First-principles data

1. D019 Fe₃Ga, (101̄0) facet, 13.2 Å film: HSE06 (remark: doubtful: it includes the strain energy of another functional's geometry) surface energy 1.54 J m⁻²
2. Ag₈Sb (silver antimonide) (I4/mmm), (100) facet, 8.7 Å film: optPBE-vdW (remark: doubtful: it includes the strain energy of another functional's geometry) surface energy 0.90 J m⁻²